Simulation summary

With Boltzmann transport at a constant relaxation time (r2SCAN's bands fitted to HSE06's, with spin-orbit coupling), we obtain for Cs2AuCl in Fm-3m (temperature: 600, bands: hse06, doping: 21) a Seebeck coefficient with 10²¹ holes per cm³ at 600 K from the bands alone of 230 μV/K, a conductivity mass with 10²¹ holes per cm³ at 600 K of 7.01 mₑ, a complexity factor with 10²¹ holes per cm³ at 600 K of 0.8, a peak power factor with holes at 600 K for 10 fs of 21.3 μW/(cm K²), a peak power factor with holes at 600 K for 10 fs along the best axis of 21.3 μW/(cm K²) and a ratio of the best axis's peak power factor with holes at 600 K to the worst axis's at that doping of 1.0.

With r2SCAN+rVV10, we obtain for orthorhombic Mo2 Sb3 Te4 Ti1 in Fmm2, #42 a net moment of 0.0 μB/atom.

With r2SCAN meta-GGA, we obtain for the (01-12) surface of Gd2Ir3Zn in R-3m a work function of 3.6 eV.

Calculations on rhombohedral P6 Si12 W1 in R-3, #148 with r2SCAN meta-GGA yield a volume of 20 Å³/atom.

With DFT (PBEsol), we obtain for the (012) facet of orthorhombic Be1 P1 Ru1 in Pnma, #62 (remark: perhaps lowered by a distortion) a surface energy of 0.5 J/m2.

Calculations on tetragonal In4 S4 Se1 in I4/m, #87 with r2SCAN meta-GGA yield a logarithmic mean energy of the phonons that couple in r2SCAN of 16.0 meV, a London penetration depth without defects in r2SCAN of 62 nm, a coherence length without defects in r2SCAN of 753 nm, a spread of the superconducting gap over the Fermi surface in r2SCAN of 38 % and a product of λ and the phonons' mean square energy in r2SCAN of 181 meV².

Calculations on monoclinic Hf3 N10 Ti5 in C2/m, #12 with r2SCAN meta-GGA yield a density of 8.05 g/cm³, an energy above competing phases of 25 meV/atom, a cohesive energy of 6.83 eV/atom and a states at Fermi level of 0.23 per eV per atom.

Calculations on rhombohedral Al2 C2 Mg2 S1 in R-3m, #166 (wavelength: 300, thickness: 2000, diameter: 50, bias: 3, gap: HSE06, bands: semilocal) with HSE06, without spin-orbit coupling yield a theoretical band gap in the photodiode of 2.50 eV.